trigonal Li2HfF6 (P-31m), under 6 GPa pressure by GW (G0W0 from HSE06) → calculated minimum direct energy gap 12.89 eV